Computed values

C solute at an interstitial site of the Σ27 (1 -4 1)/(-11 -4 5) asymmetric boundary in fcc Rh, 35.4°, site no. 41 of 129 in order of increasing energy from a machine-learning potential, 1.09 solutes per nm² by r²SCAN (remark: not checked against measurements) → segregation energy vs. lowest-energy bulk site in Rh (E_seg < 0: bound) -0.49 eV